Simulation summary

* tantalum carbide (Fm-3m, No. 225), Si randomly substituted for Ta, 12.0 defects per 100 lattice sites, i.e. 24% of the Ta sublattice: r2SCAN on PBEsol geometries estimated relative weight of Ta states in the Fermi-level PDOS 78 %, estimated relative weight of C states in the Fermi-level PDOS 16 %, estimated relative weight of Si states in the Fermi-level PDOS 6 %
* gaseous BClBr⁺, singlet, cation of: bromochloroboron: ωB97X-D3(BJ) ZPE 0.153 eV
* zinc-blende indium phosphide, point defect Au_In, spin magnetic moments of 1 and 0 μB in charge states -1 and -2, respectively: r2SCAN (remark: such energies were too low in their lab check) E_em^vert (e⁻ capture, initial q = -1) 0.22 eV, vertical excitation energy from the defect level to the CBM, initial charge state -2 0.46 eV, photon energy of vertical emission on hole capture at charge -2, if radiative 0.57 eV, E_abs for hole photoemission to the valence band from q = -1 (vertical) 0.81 eV
* bare W(110), reaction CH3O3S* → CH3O2S* + O* at a full inhibitor layer of methanesulfonic acid (bound by MeSO3H → CH3SO3* + ½ H2; 6.1 per nm²), 1.48 nm² cell: transition-state theory on optB88-vdW//r2SCAN+rVV10 (remark: r2SCAN+rVV10 missed its lab check on layers' densities and losses; faster ways of decomposing weren't searched; the products may lie far above their lowest places) log10(net TOF / s⁻¹) at 150 °C, without competing reactions 0.5, log10(net TOF / s⁻¹) at 250 °C, without competing reactions 3.0, log10(net TOF / s⁻¹) at 350 °C, without competing reactions 4.7, log10(net TOF / s⁻¹) at 450 °C, without competing reactions 5.9
* the transition state of the gas-phase protolysis InCl3 + HCOOH → In(HCOO)Cl2 + HCl, singlet path: ωB97X-D3(BJ) distance between the In and Cl atoms of the bond being broken 2.68 angstrom, Mayer bond order (MBO) of the In–Cl bond being broken 0.37, distance between the H and O atoms of the bond being broken 1.82 angstrom, Mayer bond order (MBO) of the H–O bond being broken 0.04, length of the forming In–O bond 2.10 angstrom, Mayer bond order of the forming In-O bond 0.81
* amorphous In-Ga-Zn oxide (In:Ga:Zn = 1:1:2), Ga atom (bonded to 4 O; 3.27 Å from the defect) at interstitial H (charge -1; as H on metal; nearest metals Zn at 1.7 Å, In at 1.9 Å, Zn at 3.2 Å, Ga at 3.3 Å and Ga at 3.3 Å): LAK on r2SCAN geometries (remark: such values missed their lab check; a learned potential made the glass; usually not the lowest form at this charge) NQCC C_Q for Ga-71 -8.0 MHz
* CaZn2 intermetallic (Imma, No. 74), structure optimized with r2SCAN, axes chosen so that c > b > a: r2SCAN ballistic conductance per unit area across the (111) plane 0.500 ×10¹⁵ S/m²
* vapor-phase oxidative addition (OA) step Pt(CH3)2 + NH3 → PtH(CH3)2(NH2): ωB97X-D3(BJ) (remark: a species has a lower, rearranged form) Hirshfeld charge of the platinum atom in the product 0.42 e
* alpha-Al2O3 (R-3c), Si on Al's site next to interstitial H, charge +1, spin 1/2, about C1 symmetry, nucleus: O with 4 Al at 1.87 to 1.97 Å and 1 H at 2.01 Å, 2.01 Å from the atom with the most spin: PBEsol on HSE06 geometries (remark: this charge is never the stable one) isotropic part of the ¹⁷O hyperfine tensor -40.1 MHz, anisotropic ¹⁷O hyperfine coupling constant b (A∥ = a + 2b) -10.2 MHz, ¹⁷O quadrupole coupling constant 1.84 MHz, Voronoi spin population of the atom 0.059 electrons
* the gas-phase dissociative electron attachment e⁻ + BCl2(NSi2H6) → BCl2⁻ + NSi2H6: B2GP-PLYP-D3(BJ)//ωB97X-D3(BJ) (remark: not checked against measurements) thermodynamic threshold energy at 0 K 4.63 eV
* RuAl(110) with 9.0 fluorine atoms per square nanometre on the terrace, etch step *AlF + *F → AlF2(g) (the Al is an adatom, and takes F from the terrace), A = 1.00 nm² per surface cell: r2SCAN+rVV10 (remark: its electronic state is in doubt; r2SCAN+rVV10's magnetism here may be an artefact; the open-shell product is less sure) ZPE correction to the reaction energy toward the non-interacting products -0.04 eV
* pristine (001) facet of C54-type TiSi2, surface Ti atom (bonded to 8 Si, and to F of the adsorbate; 0.1 Å above the adsorbate-free surface's top heavy atom) beside adsorbed atomic F, surface coverage 0.64 nm⁻²: r2SCAN on r2SCAN+rVV10 geometries (remark: the thin slab distorts; the surface is metastable, as it has a lower form) Bader charge on Ti in the ground state 1.50 e, Bader charge on Ti in the core-hole state, including the charge of the hole 1.09 e
* zirconium–bismuth neutral-atom pair in isolation, zero of energy at infinitely separated atoms, lowest electronic state obtained: scalar-relativistic MP2 (remark: not checked against measurements) pair interaction energy at an interatomic distance of 0.5 Å 3850.9 eV, pair interaction energy at an interatomic distance of 0.6 Å 2134.7 eV, pair interaction energy at an interatomic distance of 0.7 Å 1258.2 eV, pair interaction energy at an interatomic distance of 0.8 Å 757.9 eV, pair interaction energy at an interatomic distance of 0.9 Å 468.6 eV, pair interaction energy at an interatomic distance of 1 Å 299.9 eV
* In-Ga-Zn oxide (amorphous, 1:1:4 metal atomic ratio), In atom (with a share of the trapped electrons; neighbours O at 2.08, 2.12, 2.17 and 2.17 Å; nearest metal Ga at 2.77 Å; 2.55 Å from the defect) at an O vacancy holding one H (charge -1; as H on metal; the missing O was bonded to 1 In and 2 Zn; nearest metals Zn at 1.9 Å, Zn at 1.9 Å, In at 2.5 Å, Zn at 3.0 Å and Ga at 3.1 Å): HSE06 on r2SCAN geometries (remark: such values missed their lab check, which had only other elements; a learned potential made the glass; metals trap two of the electrons, and in HSE06 such forms are almost never as stable as charge +1; includes a lasting rearrangement of the glass) ¹¹⁵In quadrupolar coupling constant C_Q 171 MHz, quadrupole asymmetry parameter η 0.10
* aqueous conversion of [Fe(NH2OH)2(H2O)4]²⁺ (octahedral, quintet, ligand bound by 2 O on N, protonated at amine N ×2) to [Fe(NH2OH)2(H2O)3]²⁺ (trigonal bipyramidal, quintet, ligand bound by 2 O on N, protonated at amine N ×2), balanced by liquid water; ligand, in any protonation state: hydroxylamine: PBE0-D3(BJ)/SMD//B3LYP-D4 with no outer waters (remark: not checked against measurements) change in standard Gibbs free energy at 25 °C 4.2 kJ mol⁻¹
* the gas-phase abstraction MoOCl4 + SiH3 → MoOCl3 + SiH3Cl: PW6B95-D3(BJ)//ωB97X-D3(BJ) (remark: the same calculation in ωB97M-V missed its lab check on transition metals' reaction enthalpies) 298 K reaction enthalpy -255.0 kJ mol⁻¹
* gas-phase dissociative electron attachment e⁻ + AlCl2(OSiMe3) → AlCl(OSiMe3) + Cl⁻: B2GP-PLYP-D3(BJ)//ωB97X-D3(BJ) (remark: not checked against measurements) thermodynamic threshold energy at 0 K 1.46 eV
* amorphous SiO2 of ordinary density, built by bond switching, reaction Si-O + NH3 → Si-NH2 + H-O of one molecule with one Si-O bond, at one 1.63 Å bond picked for a low transition state, with the attacked Si bonded to 4 O, and the leaving O to 2 Si at an angle of 131° to the bond: rev-vdW-DF2 on r2SCAN+rVV10 geometries (remark: the same calculation in r2SCAN+rVV10 missed its lab check on reaction energies; the glass is a bond-switching model) energy change on reaction, starting from the free gas and the gas-free glass (negative when favoured) -0.10 eV
* reaction Co(tmeda)Cl2* + SiH3* → Co(tmeda)Cl* + SiH3Cl* on Si-terminated CoSi2(111), tmeda: tetramethylethylenediamine: RPBE//rev-vdW-DF2 (remark: only an estimate, as no saddle converged) E_a relative to separately adsorbed reactants 0.49 eV
* the reaction N2H4* → NH2NH* + H* on Ir(111) precovered with 1.2 (MeCp) per nm², 1.61 nm² cell: rev-vdW-DF2 (remark: this method missed its lab check on clean surfaces' barriers; any barrier to entering the layer is left out) apparent activation energy relative to the gas-phase reactant -0.72 eV
* the gas-phase dissociative ionization e⁻ + MgI(NH2) → MgI + NH2⁺ + 2 e⁻: r2SCAN-D4//ωB97X-D3(BJ) (remark: not checked against measurements) thermodynamic threshold energy at 0 K 14.37 eV
* reaction Nb(CH3O)5* + H* → Nb(CH3O)4* + CH3OH* on Si-terminated NbSi2(10-12): optB88-vdW//rev-vdW-DF2 (remark: the same calculation in rev-vdW-DF2 missed its lab check; the barrier may be far too high, as the path may not begin at the reactant's lowest pose) E_a relative to separately adsorbed reactants 1.43 eV
* amorphous In-Zn oxide (In:Zn = 1:2), In atom (bonded to 4 O and 1 H; to 5 O without the defect; 1.92 Å from the defect) at an O vacancy holding one H (charge +1; as H on metal; the missing O was bonded to 1 In and 2 Zn; nearest metals Zn at 1.9 Å, In at 2.0 Å, Zn at 2.0 Å, In at 3.2 Å and Zn at 3.3 Å): HSE06 on r2SCAN geometries (remark: such values missed their lab check, which had only other elements; a learned potential made the glass) ¹¹⁵In quadrupolar coupling constant C_Q 186 MHz
* bixbyite In2O3 (Ia-3), Zn on In's site, charge +1, spin 1, on the In site with 6 O at a mean 2.19 Å, about C2 symmetry, nucleus: O with 4 In at 2.14 to 2.29 Å, 2.66 Å from the atom with the most spin, mean of 2 alike: HSE06 (remark: a lower, rearranged state exists) isotropic part of the ¹⁷O hyperfine tensor -6.65 MHz, anisotropic ¹⁷O hyperfine coupling constant b (A∥ = a + 2b) -8.45 MHz, ¹⁷O quadrupole coupling constant -1.40 MHz, η 0.31, Voronoi spin population of the atom 0.095 electrons, PAW-sphere s spin population of the atom 0.002 electrons